A surface Zn atom (bonded to 3 O, and to Cl of the adsorbate; 0.2 Å below the adsorbate-free surface's top heavy atom) beside the adsorbed product of the step Si2Cl6 → SiCl3* + SiCl3* (SiCl3 = trichlorosilyl) on unfunctionalized (10-10) face of ZnO in the wurtzite structure (coverage 0.75 per nm²) was studied in HSE06 ΔSCF on r2SCAN+rVV10 geometries (remark: its lab check passed, but had no case like this; the product may have lower forms), where its core-level Zn 2p3/2 binding-energy shift (relative to the substrate's own line) equals 0.87 eV.